First-principles data

AlN in P6_3mc, no. 186, ordered alloy formed by replacing 1 out of every 8 Al atoms with Ga, wurtzite, charge-neutral Al7GaN8 supercell, space group P3m1, (10-10)[-12-10] shear, other stress components relaxed; DFT (PBEsol); true shear stress at a shear strain of 21%: 17.2 GPa; true shear stress at a shear strain of 22.5%: 17.3 GPa; true shear stress at a shear strain of 24.5%: 17.1 GPa; true shear stress at a shear strain of 28%: 14.7 GPa
the gas-phase dissociative electron attachment e⁻ + CF3CH=CHCF3 → CF3CHCCF3⁻ + H, parent molecule: (E)-1,1,1,4,4,4-hexafluoro-2-butene; r²SCAN-D4//ωB97X-D3(BJ) (remark: not checked against measurements); minimum energy thermochemically required for the reaction at 0 K: 2.09 eV
a-TiO2 with an OH site density of 4.1 sites/nm², MoO2Cl2 adsorbed on a full inhibitor layer of butylphosphonic acid (bound by BuPO3H2 + OH* → PC4H10O3* + H2O; 3.4 per nm²), less one molecule per cell,, surface cell area 1.46 nm²; r²SCAN+rVV10 (remark: not checked against measurements; one patch of a glass that a learned potential made; the reference layer relaxed to a lower form); molecular adsorption energy (negative if bound): -0.88 eV
reduced-density amorphous InGaZnO4 (ρ = 4.75 g cm⁻³), O atom (bonded to 1 In and 2 Zn; 3.31 Å from the defect) at an O vacancy (charge +2; the missing O was bonded to 1 In and 2 Zn; nearest metals In at 2.3 Å, Zn at 2.5 Å, Zn at 2.8 Å, Ga at 3.2 Å and Ga at 3.4 Å); HSE06 on r²SCAN geometries (remark: such values missed their lab check; a learned potential made the glass); ¹⁷O QCC (C_Q): 4.98 MHz
wurtzite ZnO with Mg on 33.3% of the cation sites, stress-free, one quasi-random Zn32Mg16O48 cell, lowest unconstrained path found for polarization reversal in 48 formula units; HSE06 on r²SCAN+rVV10 geometries (remark: not checked against measurements; its saddle is one of uniform reversal); energy barrier to polarisation reversal, ΔEb: 70.0 meV per formula unit
single Ti-for-Ni substitution (site depth 4.4 Å) in Ni-terminated δ-Ni2Si(100), lattice parameters b < a < c; rev-vdW-DF2 (remark: this method missed its lab check on pure metals; the clean slab may be magnetic); Ti_Ni defect formation energy (μ_Ti from solid Ti, μ_Ni from ferromagnetic bulk Ni): 0.12 eV
C2H5 + F⁺ + 2e⁻ channel in the electron ionization of gas-phase C2H5F, parent molecule: fluoroethane; B2GP-PLYP-D3(BJ)//ωB97X-D3(BJ) (remark: this method's mean absolute error is over its lab check's limit); minimum energy thermochemically required for the reaction at 0 K: 22.10 eV
surface reaction Ti(HI)NI_ads → TiNI_ads + HI_ads at the N/Ti-terminated (100) surface of TiN; rev-vdW-DF2; Ti-I bond length in the transition state (breaking bond): 3.80 Å; ν‡ (magnitude of the imaginary frequency, fixed slab): 29 cm-1; net Bader charge on the adsorbate in the activated complex: -0.51 e; ΔE_ZPE‡ for the forward reaction: 0.00 eV